DFT results

[PBEsol] KSbS2 (No. 14): elastic shear modulus = 6 GPa, Young's modulus (Y) = 15 GPa
[r2SCAN] Ra2ScPaO6 (Fm-3m): D_calc = 8.49 g/cm^3, decomposition energy (negative if stable) = -87 meV per atom, E_coh = 6.60 eV per atom
[r2SCAN+rVV10] MoTaRbSeS3 (No. 25): volume = 23.1 A^3/atom
[r2SCAN] Pd2Ni9B10 (No. 221): net spin moment = 0.00 μB/atom
[r2SCAN] In3Sc8Ca3S16 (No. 166): bulk modulus B_0 = 51 GPa
[r2SCAN, against HSE06's band edges] chalcopyrite BeSiN2, H_{i} defect: donor level below the CBM = 1.13 eV, acceptor transition level relative to the valence band maximum = 3.74 eV, deepest defect transition level, from the nearer of the VBM and CBM = 1.13 eV, E_f(H_i⁺, E_F = E_VBM) = -0.46 eV
[r2SCAN] RuAl7MgAg7F32 (No. 1): enthalpy of formation = -2.92 eV per atom
[r2SCAN] Ta3O7Br(0 1 0) (No. 63): ionisation energy = 7.41 eV